Calculated properties

We ran r2SCAN meta-GGA on In at the Pt position in platinum dialuminide (Fm-3m) (remark: not checked against measurements) and found that its solution energy (against bulk In and bulk Pt) is 3.23 eV. We ran r2SCAN+rVV10 on rescaled r2SCAN geometries on F bound to the N vacancy in Ta5N6 (P63/mcm) (F coordinated by 4 Ta and 4 N, vacancy formation energy included, F from HF releasing H2, removed N referenced to elemental N) (remark: not checked against measurements; the real crystal is probably full of vacancies, unlike this ideal one) and found that its solution energy (without zero-point energy) is 2.39 eV and its solution energy (with zero-point energy from r2SCAN) is 2.33 eV. When Sc on Ti's site in TiC (Fm-3m) is calculated with optB86b-vdW on r2SCAN geometries (remark: not checked against measurements), the solution energy (against bulk Sc and bulk Ti) is 1.24 eV. We ran HSE06 on r2SCAN geometries on one extra W atom in phosphosilicate glass whose P:Si atomic ratio is 1:8 (charge state q = +1, electron chemical potential at midgap, average over the cells' most stable sites) (remark: not checked against measurements; the glass is a bond-switching model) and found that its solution energy (against a free W atom) is -3.61 eV.